Simulation summary

According to DFT-r2SCAN, sphalerite-structure GaN:(Zn,Mo) with 6.25 at.% Zn and 2.08 at.% Mo relative to all cations (zero stress, one Ga₄₄Zn₃MoN₄₈ special quasirandom structure (SQS)) (remark: not checked against measurements) has a lattice constant a of 4.512 Å.
According to r2SCAN+rVV10, polar orthorhombic ZrO₂ (space group 29) with a cation-site Ce fraction of 3.12% (zero stress, one Zr₃₁CeO₆₄ special quasirandom structure (SQS)) has a lattice constant a of 5.280 Å, a lattice constant b of 5.075 Å and a lattice constant c of 5.096 Å.
According to DFT-PBEsol, wurtzite AlN containing 16.7 at.% gadolinium relative to total cations ((0001) epitaxial film, -1% biaxial strain, alloy modeled by one Al₄₀Gd₈N₄₈ SQS) (remark: not checked against measurements) has a lattice constant a of 3.202 Å and a lattice constant c of 5.144 Å.
At the DFT-PBEsol level, GaN:Y (16.7 cat%), layered hexagonal structure with the layers fixed flat (epitaxially strained to the (0001) plane of the wurtzite phase at 0% biaxial strain, single Ga₄₀Y₈N₄₈ SQS) (remark: not checked against measurements) shows a lattice constant a of 3.287 Å and a lattice constant c of 5.126 Å.